r2SCAN on HSE06 geometries run on m-ZrO2, V(O), charge -1, spin 1/2, on the O site with 4 Zr at a mean 2.21 Å, about C1 symmetry, nucleus: Zr with 6 O at 2.07 to 2.26 Å, 3.43 Å from the atom with the most spin (remark: not checked against measurements) finished: quadrupole coupling eQVzz/h of ⁹¹Zr = -35.3 MHz